formula	space group	system	method	remark	result
In4Ga2As3Sb3	Pm	neutral Sb-on-As antisite defect (SbAs) (site 3 of 3), 24-atom cell, chemical potentials of the pure elements	hybrid DFT (HSE06)	doubtful: it includes the strain energy of another functional's geometry	defect formation energy 0.24 eV
Pd3Pt3AlIn	C2/m	-	hybrid DFT (HSE06)	-	incompressibility 197 GPa
HfMnO4	P2/c	(010) surface, 10.3-Å-thick slab	hybrid DFT (HSE06)	not the ground state	electron affinity 5.87 eV
CaSb2O4	C2/m	-	HSE06+D3(BJ)	-	calculated smallest valence-to-conduction band gap at the same k-point 4.018 eV; direction-averaged hole mass mh (harmonic mean) 1.343 m_0